{"compound": "tetragonal P42/nmc Hf0.5Zr0.5O2 with Ge substituting 6.25% of the cations", "system": "stress-free, one quasi-random Hf15Zr15Ge2O64 cell", "method": "GGA-PBEsol", "remark": "the same calculation in r2SCAN+rVV10 missed its lab check; the cell is held, and may deform if free; functionals disagree widely", "mean static permittivity (at fixed strain)": 53.5, "lowest principal static permittivity (at fixed strain)": 20.1, "middle principal static permittivity (at fixed strain)": 60.7, "highest principal static permittivity (at fixed strain)": 79.9}
{"compound": "wurtzite AlN", "space_group": "P63mc", "system": "As on N's site, charge 0, atom: As with 4 Al at 2.23 to 2.27 Å, part of the defect", "method": "r2SCAN ΔSCF", "remark": "such values missed their lab check", "core-level As 3d binding-energy shift (relative to As on Al's site at charge +2) [eV]": -6.34, "initial-state part of the As 3d shift (relative to As on Al's site at charge +2) [eV]": -6.54, "final-state (screening) part of the As 3d shift (relative to As on Al's site at charge +2) [eV]": 0.20}
{"compound": "the reaction Ta(CH3C(CH2)(CH3)N)* → Ta* + CH3C(CH2)(CH3)N* on Si-terminated TaSi2(10-12)", "method": "harmonic transition-state theory on r2SCAN+rVV10//rev-vdW-DF2", "remark": "the same calculation in rev-vdW-DF2 missed its lab check on barriers; the saddle has no imaginary mode on a rigid slab; the surface itself rearranges", "log10 of the forward rate constant in s⁻¹ (200 °C)": -6.4, "log10 of the forward rate constant in s⁻¹ (300 °C)": -3.2, "log10 of the forward rate constant in s⁻¹ (400 °C)": -0.9, "log10 of the backward rate constant in s⁻¹ (300 °C, per site at unit coverages)": 2.0}
{"compound": "CH3N(C)CH2CH2N(CH2)CH3* dissociation to CH3N(C)CH2CH2N(CH)CH3* + H* on the NiAl(110) surface exposing both Al and Ni", "method": "optB88-vdW//rev-vdW-DF2", "remark": "the same calculation in rev-vdW-DF2 missed its lab check", "activation barrier from the adsorbed reactant [eV]": 0.79}
{"compound": "amorphous InGaZnO4 cooled from the melt at 3 K/ps", "system": "O atom (bonded to 2 In, 1 Ga and 1 Zn at 1.90 to 2.23 Å), defect-free, quenched sample 3", "method": "r2SCAN with semicore states", "remark": "such values missed their lab check; a learned potential made the glass", "quadrupole coupling C_Q of ¹⁷O [MHz]": -2.85}
{"compound": "beta-Si3N4", "system": "osmium substitutional on silicon (OsSi), in its lowest form at each charge", "method": "HSE06 hybrid DFT", "remark": "not checked against measurements", "relaxation volume (charge 0) [Å³]": 6.7, "slope of the formation energy with tensile biaxial strain in the (001) plane (charge 0) [meV/%]": -111, "slope of the formation energy with tensile strain under uniaxial stress along [100] (charge 0, minimum over orientations) [meV/%]": -105, "slope of the formation energy with tensile strain under uniaxial stress along [100] (charge 0, maximum over orientations) [meV/%]": 21}
{"compound": "bare Mo(110)", "system": "reaction Mo(MeCp)(CO)2(NO) → O* + C8H7MoNO2* (Mo(MeCp)(CO)2(NO) = dicarbonyl(methylcyclopentadienyl)(nitrosyl)molybdenum), 1.12 nm² cell", "method": "r2SCAN+rVV10", "remark": "not checked against measurements", "reaction energy (from the separated reactants to the adsorbed products, with the surface annealed) [eV]": -10.72}
{"compound": "SF4 adsorbed on the clean TiN(100) surface", "system": "coverage 0.86 per nm², reacted: split into SF (on Ti) and 3 × F (on Ti), 3 S-F bonds opened", "method": "r2SCAN+rVV10", "remark": "this method missed its lab check", "reactive adsorption energy from the gas (negative if exothermic) [eV]": -8.20}
{"compound": "amorphous oxide of Ga and Zn in the atomic ratio 1:2", "system": "Ga atom (neighbours O at 1.86, 1.88 and 1.94 Å; nearest metal Zn at 3.17 Å; 1.72 Å from the defect) with the most spin in its sphere at an O vacancy (charge +1; the missing O was bonded to 2 Ga and 2 Zn; nearest metals Ga at 1.7 Å, Zn at 2.4 Å, Zn at 2.7 Å, Ga at 2.9 Å and Zn at 3.3 Å)", "method": "r2SCAN meta-GGA", "remark": "a learned potential made the glass; it may ionize in a larger cell; this form is never the stable one in HSE06", "net s spin on the atom (in its PAW sphere) [electrons]": 0.181, "net p spin on the atom (in its PAW sphere) [electrons]": 0.119, "net d spin on the atom (in its PAW sphere) [electrons]": -0.003}
{"compound": "transfer of one hydrogen atom from SiH4* to the surface, leaving SiH3*, on Ni/Si-terminated NiSi(111) with Si preadsorbed at an areal density of 2.6 nm⁻²", "system": "1.16 nm² cell", "method": "r2SCAN+rVV10//rev-vdW-DF2", "remark": "the same calculation in rev-vdW-DF2 missed its lab check on clean surfaces' barriers; the clean surface's value is doubtful; it binds differently on the clean surface", "energy of the transition state less that on the clean surface, both relative to the gas [eV]": 0.17}
{"compound": "thermal ALD of CoAl on Al/Co-terminated CoAl(110) from CoCp(CO)2, then AlI3, then H2", "system": "doses: 10 Pa for 2 s then 100 Pa for 10 s then 100 Pa for 10 s, with 5 s purges", "method": "a mean-field microkinetic model on RPBE//rev-vdW-DF2 (worse than guessing on published processes)", "remark": "this model missed its lab check; the model has no sink for the precursor's carbon, so any that stays limits growth; no sign that the precursor is stable", "highest temperature of the ALD window (scanned from 50 to 400 °C) [°C]": 400}
{"compound": "anatase TiO2 co-doped with 1 Mg and 2 Ta on Ti sites per 8 formula units", "system": "lowest arrangement found, stress-free, space group Cm, the ideal anatase cell's axes a ≤ b", "method": "DFT-LDA", "remark": "the same calculation in r2SCAN+rVV10 missed its lab check", "soft-mode frequency along a [cm-1]": 97, "soft-mode frequency along b [cm-1]": 129, "soft-mode frequency along c [cm-1]": 329, "soft-mode share of the ionic permittivity along a": 0.12, "soft-mode share of the ionic permittivity along b": 0.26, "soft-mode share of the ionic permittivity along c": 0.31}
{"compound": "a free-standing (001) film of 4 cation layers cut from non-polar orthorhombic (Pbcn) ZrO2", "system": "indexed on a 5.0 × 5.6 × 5.2 Å cell, bare", "method": "r2SCAN+rVV10", "remark": "not checked against measurements; the Pbcn crystal isn't quite a minimum; the film left that phase as it relaxed, and what it became depends on the search", "effective coordination number in cation layer 1 (counted from the surface, mean of both faces)": 4.9, "effective coordination number in cation layer 2 (counted from the surface, mean of both faces)": 5.8}
{"compound": "gas-phase EI fragmentation pathway TaF5(PH3) + e⁻ → [TaF5]⁺ + PH3 + 2e⁻", "method": "PBE0-D3(BJ)//ωB97X-D3(BJ)", "remark": "not checked against measurements", "thermochemical threshold energy at 0 K [eV]": 13.84}
{"compound": "amorphous oxide with a metal composition of In:Ga:Zn = 1:2:1", "system": "O atom (bonded to 1 In and 2 Ga; to 2 In and 1 Ga without the defect; 1.84 Å from the defect) at an O vacancy holding one H (charge -1; as H on metal; the missing O was bonded to 1 In, 1 Ga and 1 Zn; nearest metals In at 2.0 Å, Zn at 2.1 Å, Ga at 2.6 Å, Ga at 3.2 Å and Zn at 3.5 Å)", "method": "HSE06 on r2SCAN geometries", "remark": "such values missed their lab check; a learned potential made the glass; metals trap two of the electrons, and in HSE06 such forms are almost never as stable as charge +1; includes a lasting rearrangement of the glass", "quadrupole coupling C_Q of ¹⁷O [MHz]": 3.02}
{"compound": "CH3C(O)CHC(CH2)O* ⟶ CH3C(O)CHCCH2* + O* at the Si-terminated (011) facet of IrSi (lattice constants b < a < c)", "method": "rev-vdW-DF2", "remark": "not checked against measurements", "reaction energy (each species adsorbed separately) [eV]": 1.00}